| Compound | Symmetry | System | Functional | Remark | Result |
|---|---|---|---|---|---|
| stannite Cu2ZnSiTe4 | - | temperature: 300, mass of: Cu, mass: 107.9 | Boltzmann equation in r2SCAN, with Cu's mass set to 107.9 | - | r2SCAN Boltzmann-transport lattice thermal conductivity κ_lat at 300 K, averaged over x, y and z, with the mass of one element artificially changed 5.72 W m⁻¹ K⁻¹; phonon thermal conductivity κph in the highest-κ direction at 300 K, from the Boltzmann equation with r2SCAN and a modified mass for one element 6.21 W m⁻¹ K⁻¹; lattice thermal conductivity along the least conductive direction at 300 K (BTE, r2SCAN, one element's atomic mass modified) 4.75 W m⁻¹ K⁻¹; κL,max/κL,min at 300 K (r²SCAN, BTE, mass of one element modified) 1.31; κ_lat (avg., isotopically pure, 300 K, r2SCAN-BTE, mass of one element modified) 5.82 W m⁻¹ K⁻¹; mean relative phonon linewidth at 300 K (BTE, r2SCAN, one element's mass changed) 1.37 % |
| tetragonal ordered Hg0.25Cd0.75Se | #115 | temperature: 300, mass of: Hg, mass: 112.4 | Boltzmann equation in r2SCAN+rVV10, with Hg's mass set to 112.4 | - | r2SCAN Boltzmann-transport lattice thermal conductivity κ_lat at 300 K, averaged over x, y and z, with the mass of one element artificially changed 1.13 W m⁻¹ K⁻¹; phonon thermal conductivity κph in the highest-κ direction at 300 K, from the Boltzmann equation with r2SCAN and a modified mass for one element 1.16 W m⁻¹ K⁻¹; lattice thermal conductivity along the least conductive direction at 300 K (BTE, r2SCAN, one element's atomic mass modified) 1.07 W m⁻¹ K⁻¹; κL,max/κL,min at 300 K (r²SCAN, BTE, mass of one element modified) 1.08; κ_lat (avg., isotopically pure, 300 K, r2SCAN-BTE, mass of one element modified) 1.14 W m⁻¹ K⁻¹; mean relative phonon linewidth at 300 K (BTE, r2SCAN, one element's mass changed) 5.67 % |
| Cu6As4S9 | P21 | temperature: 300, mass of: Cu, mass: 200.0 | Boltzmann equation in r2SCAN+rVV10, with Cu's mass set to 200 | - | r2SCAN Boltzmann-transport lattice thermal conductivity κ_lat at 300 K, averaged over x, y and z, with the mass of one element artificially changed 1.73 W m⁻¹ K⁻¹; phonon thermal conductivity κph in the highest-κ direction at 300 K, from the Boltzmann equation with r2SCAN and a modified mass for one element 1.83 W m⁻¹ K⁻¹; lattice thermal conductivity along the least conductive direction at 300 K (BTE, r2SCAN, one element's atomic mass modified) 1.55 W m⁻¹ K⁻¹; κL,max/κL,min at 300 K (r²SCAN, BTE, mass of one element modified) 1.18; κ_lat (avg., isotopically pure, 300 K, r2SCAN-BTE, mass of one element modified) 1.74 W m⁻¹ K⁻¹; mean relative phonon linewidth at 300 K (BTE, r2SCAN, one element's mass changed) 2.68 % |
| behierite (TaBO4) | - | temperature: 300, mass of: Ta, mass: 92.9 | Boltzmann equation in r2SCAN, with Ta's mass set to 92.9 | - | r2SCAN Boltzmann-transport lattice thermal conductivity κ_lat at 300 K, averaged over x, y and z, with the mass of one element artificially changed 47.42 W m⁻¹ K⁻¹; phonon thermal conductivity κph in the highest-κ direction at 300 K, from the Boltzmann equation with r2SCAN and a modified mass for one element 55.56 W m⁻¹ K⁻¹; lattice thermal conductivity along the least conductive direction at 300 K (BTE, r2SCAN, one element's atomic mass modified) 43.34 W m⁻¹ K⁻¹; κL,max/κL,min at 300 K (r²SCAN, BTE, mass of one element modified) 1.28; κ_lat (avg., isotopically pure, 300 K, r2SCAN-BTE, mass of one element modified) 47.63 W m⁻¹ K⁻¹; mean relative phonon linewidth at 300 K (BTE, r2SCAN, one element's mass changed) 0.60 % |
| ThOBr2 | R3m | temperature: 300, mass of: Br, mass: 35.5 | Boltzmann equation in r2SCAN+rVV10, with Br's mass set to 35.5 | - | r2SCAN Boltzmann-transport lattice thermal conductivity κ_lat at 300 K, averaged over x, y and z, with the mass of one element artificially changed 7.63 W m⁻¹ K⁻¹; phonon thermal conductivity κph in the highest-κ direction at 300 K, from the Boltzmann equation with r2SCAN and a modified mass for one element 10.52 W m⁻¹ K⁻¹; lattice thermal conductivity along the least conductive direction at 300 K (BTE, r2SCAN, one element's atomic mass modified) 1.85 W m⁻¹ K⁻¹; κL,max/κL,min at 300 K (r²SCAN, BTE, mass of one element modified) 5.69; κ_lat (avg., isotopically pure, 300 K, r2SCAN-BTE, mass of one element modified) 7.64 W m⁻¹ K⁻¹; mean relative phonon linewidth at 300 K (BTE, r2SCAN, one element's mass changed) 2.80 % |
| CuAgP4 | P21 | temperature: 300, mass of: Ag, mass: 63.5 | Boltzmann equation in r2SCAN, with Ag's mass set to 63.5 | - | r2SCAN Boltzmann-transport lattice thermal conductivity κ_lat at 300 K, averaged over x, y and z, with the mass of one element artificially changed 0.92 W m⁻¹ K⁻¹; phonon thermal conductivity κph in the highest-κ direction at 300 K, from the Boltzmann equation with r2SCAN and a modified mass for one element 1.23 W m⁻¹ K⁻¹; lattice thermal conductivity along the least conductive direction at 300 K (BTE, r2SCAN, one element's atomic mass modified) 0.58 W m⁻¹ K⁻¹; κL,max/κL,min at 300 K (r²SCAN, BTE, mass of one element modified) 2.10; κ_lat (avg., isotopically pure, 300 K, r2SCAN-BTE, mass of one element modified) 0.92 W m⁻¹ K⁻¹; mean relative phonon linewidth at 300 K (BTE, r2SCAN, one element's mass changed) 4.20 % |
| rhombohedral NaTmO2 | #166 | temperature: 300, mass of: Na, mass: 4.0 | Boltzmann equation in r2SCAN, with Na's mass set to 4 | - | r2SCAN Boltzmann-transport lattice thermal conductivity κ_lat at 300 K, averaged over x, y and z, with the mass of one element artificially changed 16.85 W m⁻¹ K⁻¹; phonon thermal conductivity κph in the highest-κ direction at 300 K, from the Boltzmann equation with r2SCAN and a modified mass for one element 22.76 W m⁻¹ K⁻¹; lattice thermal conductivity along the least conductive direction at 300 K (BTE, r2SCAN, one element's atomic mass modified) 5.05 W m⁻¹ K⁻¹; κL,max/κL,min at 300 K (r²SCAN, BTE, mass of one element modified) 4.51; κ_lat (avg., isotopically pure, 300 K, r2SCAN-BTE, mass of one element modified) 16.86 W m⁻¹ K⁻¹; mean relative phonon linewidth at 300 K (BTE, r2SCAN, one element's mass changed) 1.54 % |
| orthorhombic BaSrCu4O8 | #65 | temperature: 300, mass of: Sr, mass: 137.3 | Boltzmann equation in r2SCAN, with Sr's mass set to 137.3 | - | r2SCAN Boltzmann-transport lattice thermal conductivity κ_lat at 300 K, averaged over x, y and z, with the mass of one element artificially changed 11.73 W m⁻¹ K⁻¹; phonon thermal conductivity κph in the highest-κ direction at 300 K, from the Boltzmann equation with r2SCAN and a modified mass for one element 26.98 W m⁻¹ K⁻¹; lattice thermal conductivity along the least conductive direction at 300 K (BTE, r2SCAN, one element's atomic mass modified) 3.30 W m⁻¹ K⁻¹; κL,max/κL,min at 300 K (r²SCAN, BTE, mass of one element modified) 8.17; κ_lat (avg., isotopically pure, 300 K, r2SCAN-BTE, mass of one element modified) 11.93 W m⁻¹ K⁻¹; mean relative phonon linewidth at 300 K (BTE, r2SCAN, one element's mass changed) 1.62 % |
| tetragonal MgGeN2 | #122 | temperature: 300, mass of: Mg, mass: 9.0 | Boltzmann equation in r2SCAN, with Mg's mass set to 9 | - | r2SCAN Boltzmann-transport lattice thermal conductivity κ_lat at 300 K, averaged over x, y and z, with the mass of one element artificially changed 73.35 W m⁻¹ K⁻¹; phonon thermal conductivity κph in the highest-κ direction at 300 K, from the Boltzmann equation with r2SCAN and a modified mass for one element 82.70 W m⁻¹ K⁻¹; lattice thermal conductivity along the least conductive direction at 300 K (BTE, r2SCAN, one element's atomic mass modified) 68.68 W m⁻¹ K⁻¹; κL,max/κL,min at 300 K (r²SCAN, BTE, mass of one element modified) 1.20; κ_lat (avg., isotopically pure, 300 K, r2SCAN-BTE, mass of one element modified) 86.36 W m⁻¹ K⁻¹; mean relative phonon linewidth at 300 K (BTE, r2SCAN, one element's mass changed) 0.25 % |
| orthorhombic GeRuO4 | #65 | temperature: 300, mass of: O, mass: 8.0 | Boltzmann equation in r2SCAN, with O's mass set to 8 | without scattering by spins | r2SCAN Boltzmann-transport lattice thermal conductivity κ_lat at 300 K, averaged over x, y and z, with the mass of one element artificially changed 70.95 W m⁻¹ K⁻¹; phonon thermal conductivity κph in the highest-κ direction at 300 K, from the Boltzmann equation with r2SCAN and a modified mass for one element 91.95 W m⁻¹ K⁻¹; lattice thermal conductivity along the least conductive direction at 300 K (BTE, r2SCAN, one element's atomic mass modified) 59.33 W m⁻¹ K⁻¹; κL,max/κL,min at 300 K (r²SCAN, BTE, mass of one element modified) 1.55; κ_lat (avg., isotopically pure, 300 K, r2SCAN-BTE, mass of one element modified) 78.94 W m⁻¹ K⁻¹; κL along a at 300 K (BTE, r2SCAN, one element's mass modified) 59.33 W m⁻¹ K⁻¹ |
| cubic IrPTe | #198 | temperature: 300, mass of: Te, mass: 137.4 | Boltzmann equation in r2SCAN, with Te's mass set to 137.4 | - | r2SCAN Boltzmann-transport lattice thermal conductivity κ_lat at 300 K, averaged over x, y and z, with the mass of one element artificially changed 37.10 W m⁻¹ K⁻¹; phonon thermal conductivity κph in the highest-κ direction at 300 K, from the Boltzmann equation with r2SCAN and a modified mass for one element 37.10 W m⁻¹ K⁻¹; lattice thermal conductivity along the least conductive direction at 300 K (BTE, r2SCAN, one element's atomic mass modified) 37.10 W m⁻¹ K⁻¹; κL,max/κL,min at 300 K (r²SCAN, BTE, mass of one element modified) 1.00; κ_lat (avg., isotopically pure, 300 K, r2SCAN-BTE, mass of one element modified) 40.77 W m⁻¹ K⁻¹; mean relative phonon linewidth at 300 K (BTE, r2SCAN, one element's mass changed) 0.19 % |
| Al3SnGeSb3 | R3m | temperature: 300, mass of: Al, mass: 69.7 | Boltzmann equation in r2SCAN+rVV10, with Al's mass set to 69.7 | - | r2SCAN Boltzmann-transport lattice thermal conductivity κ_lat at 300 K, averaged over x, y and z, with the mass of one element artificially changed 31.95 W m⁻¹ K⁻¹; phonon thermal conductivity κph in the highest-κ direction at 300 K, from the Boltzmann equation with r2SCAN and a modified mass for one element 34.39 W m⁻¹ K⁻¹; lattice thermal conductivity along the least conductive direction at 300 K (BTE, r2SCAN, one element's atomic mass modified) 27.07 W m⁻¹ K⁻¹; κL,max/κL,min at 300 K (r²SCAN, BTE, mass of one element modified) 1.27; κ_lat (avg., isotopically pure, 300 K, r2SCAN-BTE, mass of one element modified) 32.86 W m⁻¹ K⁻¹; mean relative phonon linewidth at 300 K (BTE, r2SCAN, one element's mass changed) 0.47 % |